Simulation summary

Pb1 Zn5 (R32, #155); r2SCAN meta-GGA; formation energy 0.15 eV/atom
Ga1 Rh1 Ru1 Zr1 (F4̄3m, #216); DFT (PBEsol); formation energy -0.77 eV/atom
Ag1 Mg4 Sc1 (P4/mmm, #123); HSE06 hybrid DFT (remark: doubtful: it includes the strain energy of another functional's geometry); formation energy -0.09 eV/atom
Cu1 La1 Pd1 Y1 (Amm2, #38); r2SCAN meta-GGA; formation energy -0.53 eV/atom
TlMgGaCl6 (P312); vdW-DF2; formation energy -1.56 eV/atom
C4 Hf1 Nb3 Ta4 (P1, #1); DFT (PBEsol); formation energy -0.62 eV/atom
Hf1 N6 Ta1 Zr4 (P3m1, #156); r2SCAN meta-GGA; formation energy -1.77 eV/atom
Au2 Cd1 Ge1 S2 Se2 (P1, #1); DFT (PBEsol); formation energy -0.24 eV/atom
O7 Sb2 Te2 (C2/m, #12); DFT (PBEsol); formation energy -1.13 eV/atom
CoPdAgIn (Pmmm); rMS-RPBEl; formation energy -0.09 eV/atom
BeMg3Te4 (P-43m); MACE-MPA-0 (machine-learned potential); formation energy -0.74 eV/atom
ordered Mg₀.₅Hg₀.₂₅Zn₀.₂₅Te (P4̄m2, #115); DFT (PBEsol); formation energy -0.53 eV/atom
Ge1 Mo1 N4 Na2 (I4̄, #82); DFT (PBEsol); formation energy -0.38 eV/atom
Pd1 Ta3 (Pm3̄n, #223); r2SCAN meta-GGA; formation energy -0.16 eV/atom
Cu2 Pd1 Sn2 (P6̄m2, #187); DFT (PBEsol); formation energy -0.14 eV/atom
ordered Ba₀.₅Sr₀.₅Cd₂InGa (Amm2, #38); DFT-LDA; formation energy -0.38 eV/atom
InGa5As6 (Pmm2); PET-OMat-S (machine-learned potential); formation energy -0.31 eV/atom
Hg5 Pb3 S6 Se2 (P3m1, #156); DFT (PBEsol); formation energy -0.23 eV/atom
Mg2 Sn1 Te4 Tl2 (C2/m, #12); r2SCAN meta-GGA; formation energy -0.61 eV/atom
Ga1 La1 Si1 Y1 (F4̄3m, #216); OFR2; formation energy -0.54 eV/atom
Cd1 N1 Sc1 Y2 (P4/mmm, #123); HSE06 hybrid DFT (remark: doubtful: it includes the strain energy of another functional's geometry); formation energy -1.00 eV/atom
BaHN (I4mm); PBEsol+D3(BJ) (remark: doubtful: it includes the strain energy of another functional's geometry); formation energy -0.76 eV/atom; vs experiment: BaHN (Fm-3m): formation enthalpy -53.8 kcal/mol (298 K)
CsAuHgTe2 (Cmme); r²SCAN+D3(BJ)-ATM; formation energy -0.55 eV/atom
C5As4 (R3c); r²SCAN+D3(BJ); formation energy 1.38 eV/atom